First-principles data

compound & symmetry & case & functional & remark & result \\
\hline
Co$_3$Ni$_2$Cu$_2$ & R3m & under an applied pressure of 3 GPa & DFT-PBEsol & - & average DOS within approximately ±0.2 eV of the Fermi level 0.901 states/eV per atom; spin polarisation of the electronic states near the Fermi level -63.43 %; largest atomic spin magnetic moment 1.600 μB \\
Y$_2$Hg$_2$In & P4/mbm & biaxially strained by -4.5% in the (100) plane & hybrid DFT (HSE06) & - & average DOS within approximately ±0.2 eV of the Fermi level 0.525 states/eV per atom \\
RhNiCu$_3$Al$_5$ & P4mm & biaxially strained by +2% in the (100) plane & HSEsol & - & average DOS within approximately ±0.2 eV of the Fermi level 0.205 states/eV per atom; strain energy per atom 3.376 meV per atom; ⟨σ$_∥$⟩ (tension positive) 2.741 GPa \\
VOH$_3$ & Aem2 & - & r2SCAN+D3(BJ) & - & average DOS within approximately ±0.2 eV of the Fermi level 0.203 states/eV per atom; spin polarisation of the electronic states near the Fermi level 100 %; largest atomic spin magnetic moment 1.883 μB \\
1T-PdSe2 & P-3m1 & +1.2% uniaxial strain along [0001] & revTPSS & - & average DOS within approximately ±0.2 eV of the Fermi level 0.400 states/eV per atom; average Fermi velocity 5.356 10⁵ m/s; strain energy per atom 0.258 meV per atom; axial stress under uniaxial loading (tensile positive) 0.471 GPa \\
TiNbZn$_4$ & F-43m & biaxially strained by -1.5% in the (001) plane & DFT (LDA) & - & average DOS within approximately ±0.2 eV of the Fermi level 1.115 states/eV per atom \\
MgAuBi & P63/mmc & - & DFT (r2SCAN) & - & average DOS within approximately ±0.2 eV of the Fermi level 0.429 states/eV per atom \\
FeSn$_4$ & P4/mcc & biaxially strained by +0.5% in the (001) plane & DFT (r2SCAN) & doubtful & average DOS within approximately ±0.2 eV of the Fermi level 0.427 states/eV per atom; strain energy per atom 0.701 meV per atom; ⟨σ$_∥$⟩ (tension positive) 0.985 GPa \\